First-principles data

A neutral Hf antisite on the Rh site (Hf_{Rh}) (site 2 of 3) in La₂HfRh₄Ge₃ [P4̄m2] (supercell of 30 atoms) was studied in r²SCAN, where its density of states N(E) averaged over approximately EF ± 0.4 eV equals 0.607 states/eV per atom.